Simulation summary

| formula | symmetry | system | method | remark | m<sub>e</sub>* [m_0] | expt. |
|---|---|---|---|---|---|---|
| Pt1 S4 Sn1 | P3m1, no. 156 | +1.6% biaxial strain parallel to (0001), zero out-of-plane strain | PBE+D3(BJ) | - | 0.55 | - |
| Bi3 Ge1 Sb1 Te7 | P3m1, no. 156 | under an applied pressure of 4 GPa | rev-vdW-DF2 | doubtful: the gap is so narrow that the bands may be inverted | 0.05 | - |
| Ge1 N2 O1 Si1 | Cc, no. 9 | +1.5% (100) biaxial strain | PBE | - | 0.42 | - |
| 4H-carborundum | - | - | PBEsol | - | 0.35 | electron mass = 0.36 m_e (4H, conductivity) |
| Mg3Zn3SSe5 | Cm | +0.75% biaxial strain in the (001) plane | r2SCAN | - | 0.17 | - |
| Br1 Cl3 K4 | Pmmm, no. 47 | - | LDA | - | 0.35 | - |
| Hf2ZrSiO8 | I-4m2 | - | PBE | - | 0.59 | - |
| Cl1 F3 Pb2 | R3m, no. 160 | - | PBE | - | 0.83 | - |
| TiSi2C3 | P3m1 | - | PBE | doubtful: the k-points may have missed a band edge, or a crossing of bands | 1.06 | - |
| Mo1 Se4 W1 | P-3m1, no. 164 | ε_[11-20] = +1.2%, uniaxial | GFN1-xTB (tight binding) | doubtful | 1.00 | - |
| Mo1 Te4 W1 | P-6m2, no. 187 | under an applied pressure of 1.5 GPa | rev-vdW-DF2 | - | 0.43 | - |
| NaCl-type thallium monobromide | - | - | PBE | - | 0.34 | TlBr (Pm-3m): electron mass = 0.52 m_e (polaron mass, low temperature, cyclotron resonance) |
| S1 Se1 Sn2 | P2<sub>1</sub>/m, no. 11 | - | LDA (VWN) | - | 0.19 | - |
| O6 Si1 Ti2 | C2, no. 5 | - | AM05 | doubtful | 1.50 | - |
| Cl1 I3 Li4 | P3m1, no. 156 | - | LDA | - | 0.36 | - |
| vacancy-ordered double perovskite Cs2SnCl6 | Fm-3m | -1.2% biaxial strain in the (001) plane | PBEsol | - | 0.54 | - |